First-principles data

α-cristobalite SiO2(101) with 4.9 single silanols per nm², band of the O-H stretch of weakly hydrogen-bonded OH bonded to Si (one mode per cell) at the reacting site after the step Zn-O-H* + Hf(NMe2)4 → Zn-O-Hf(NMe2)3* + HNMe2 (earlier: ZnMe2 binds at O-H and loses Me as CH4, then H2O replaces the grafted group's Me with OH, releasing CH4), 1.6 nm² cell; r2SCAN+rVV10 (remark: the product may have lower forms); mean internuclear distance r of the bonds taking part in the stretch 0.972 Å; Cartesian interatomic force constant along the bond 45.5 eV/Å²; length of the H···O hydrogen bond 2.21 Å
the reaction CH3CH2I* → CH3CHI* + H* on Rh(111) precovered with 1.9 acac per nm², 1.57 nm² cell, acac: acetylacetonate; RPBE//rev-vdW-DF2 (remark: the reactant is unbound in this method, so this means little); Ea from the adsorbed reactant 1.07 eV